Compound  Symmetry  Theory  Bulk/shear modulus ratio  Compressional wave velocity [km/s]  Transverse acoustic velocity [km/s]  Average sound velocity [km/s]  θD [K]  κph,min [W/(m·K)]
TlFe2S2  Cmcm  r²SCAN  2.18  3.44  1.83  2.05  226  0.54